{"formula": "GeSi3", "sg": "Pm", "case": "Sb substituting for Ge (next to 3 Ge and 1 Si), 1 in 8", "xc": "DFT (PBEsol)", "ΔE_sub [eV]": 0.82}